DFT-PBE predicts that lead(IV) oxide (PbO2) (space group P-62m) has a density of 10.64 g/cm³, an energy above competing phases of 248 meV/atom, a cohesive energy of 3.61 eV/atom and a states at Fermi level of 0.09 per eV per atom. As measured, PbO2 (P42/mnm) has a cohesive energy of 232 kcal/mol. As measured, PbO2 (phase not stated) has a density of 9375 kg/m³ (tetragonal). r²SCAN+D4 gives IrTe6Br3 (space group R-3c) a formation energy of -0.32 eV per atom. DFT-PBE gives BaB2Se4 (space group Cc) a formation energy of -0.73 eV per atom. DFT-PBE predicts that PbSe (space group I41/a) has a net magnetic moment of 0.00 μB per atom. r²SCAN+rVV10 gives K2SnBr6 (space group P-4) a formation energy of -1.21 eV per atom. Experiment gives K2SnBr6 (phase not stated) a formation enthalpy of -1218 kJ/mol, or -1.4026 eV/atom (298 K). r²SCAN+rVV10 gives barium diselenide (BaSe2) (space group C2/c) a density of 4.96 g/cm³, an energy above competing phases of 11 meV/atom and a cohesive energy of 4.18 eV/atom. Experimentally, it has a density of 4.94 g/cm³ (ThC2 type, X-ray diffraction). DFT-r2SCAN predicts that LaTh2PS4 (space group Pmc2_1) has a bulk modulus of 80 GPa. DFT-PBE predicts that Sc3PbN (space group Pm-3m) has a density of 6.53 g/cm³, a cohesive energy of 5.16 eV/atom and a states at Fermi level of 0.68 per eV per atom. r²SCAN+U predicts that AgVF7 (space group P-1) has a formation energy of -2.31 eV per atom. DFT-r2SCAN predicts that CsMnCrS2 (space group Cccm) has a formation energy of -1.11 eV per atom. r²SCAN+U+rVV10 predicts that Tl4VBr6 (space group Im-3m) has a formation energy of -0.95 eV per atom. r²SCAN+U gives Mn5O8 (space group R-3m) a density of 4.81 g/cm³. As measured, Mn5O8 (phase not stated) has a density of 4.85 g/cm³ (293 K).